DFT results

Crystal & Symmetry & System & Functional & Remark & Result \\
\hline
adsorbate-free Cu(111) & - & Cl atom (bonded to 3 Cu of the surface) of the adsorbed product of the step TaCl5 → TaCl4* + Cl*, adsorption density 1.14 nm⁻² & r2SCAN ΔSCF on r2SCAN+rVV10 geometries & its lab check passed, but had no case like this; the product may have lower forms & Cl 2p3/2 binding energy (referenced to the Fermi level, calibrated to one measured line) 198.29 eV \\
hydroxylated monoclinic HfO2(-111), with 2.3 terminal OH and 2.3 bridging OH per nm² & - & band of the O-H stretch of weakly hydrogen-bonded OH bonded to two Hf (one mode per cell) at the reacting site after the step O-H* + SiH3(NSi2H6) → O-SiH3* + disilazane, 1.3 nm² cell & r2SCAN+rVV10 & the product may have lower forms & average length of the stretching bonds 0.973 Å; axial component of the bond's Cartesian interatomic force constant 44.6 eV/Å²; length of the H···O hydrogen bond 2.20 Å \\
InMe3 adsorbed on fluorinated wurtzite ZnO(0001), with 5.6 bridging F per nm² & - & coverage 0.92 per nm², reacted: split into InC2H6 (on F) and CH3 (on Zn), 1 In-C bond opened & HSE06-D3//r2SCAN+rVV10 & not checked against measurements; the slab has an unscreened polarization field; other products may be lower & reactive chemisorption energy, gas-phase reference (negative = exothermic) -2.05 eV \\
wurtzite AlN & P63mc & Be on Al's site next to Be on Al's site, charge -1, spin 1/2, about Cs symmetry, nucleus: Be with 4 N at 1.77 to 1.84 Å, part of the defect, 1.77 Å from the atom with the most spin & r2SCAN on HSE06 geometries & - & A_iso(⁹Be) 4.83 MHz; axial component b of the beryllium-9 hyperfine tensor (A∥ = A_iso + 2b) -0.96 MHz; quadrupole interaction constant eQV_zz/h for ⁹Be 0.25 MHz; Voronoi spin population of the atom -0.008 electrons \\
the reaction SiCl4* → SiCl3* + Cl* on Si-terminated tetragonal MoSi2(112) precovered with 8.1 CO per nm² & - & 1.24 nm² cell & r2SCAN+rVV10//rev-vdW-DF2 & the same calculation in rev-vdW-DF2 missed its lab check on clean surfaces' barriers; the surface itself rearranges; the layer rearranges into a lower form than its reference; an adsorbed state may be short-lived; the layer has a lower arrangement that the search missed; counts from the reactant's rearranged layer; the top may be too high, as its layer is in a higher form than the reactant's; may include a further rebuilding of the surface & transition-state energy relative to the adsorbed reactant 1.38 eV \\
rutile GeO2 & P42/mnm & As on Ge's site next to a vacancy of O, charge 0, spin 1/2, about Cs symmetry, nucleus: O with 3 Ge at 1.86 to 1.96 Å, 1.96 Å from the atom with the most spin, mean of 2 alike & HSE & this charge is never the stable one & smallest-magnitude principal value of the ¹⁷O hyperfine tensor -77.9 MHz; ¹⁷O A-tensor eigenvalue of intermediate magnitude -78.2 MHz; largest-magnitude principal value of the ¹⁷O hyperfine tensor -104 MHz; core spin-polarisation contribution to A_iso(¹⁷O) 5.57 MHz \\
a single B adatom on bare cubic TaN(100), distorted & - & - & RPBE & the same calculation in r2SCAN+rVV10 missed its lab check on barriers; the adatom is metastable, as it's lower once it enters or rearranges the surface; it may sink or react before it hops; a soft, vacancy-free slab, unlike the real crystal & adatom migration barrier for hopping in the most favorable direction 2.007 eV; hopping barrier in the direction with the second-lowest diffusion barrier 2.197 eV \\
β-Ga2O3 (C2/m) with P on 1.67% of the Ga sites (6.3×10²⁰ cm⁻³) & - & periodic array of neutral dopants, site beside 4 O, at the undoped r2SCAN lattice, site symmetry m, no spin-orbit coupling & TASK on r2SCAN geometries & not checked against measurements & cell volume times rms matrix element of the dopant potential between conduction states separated by 0.56 Å⁻¹ and lying 0.92 eV from the band edge 8 eV Å³ \\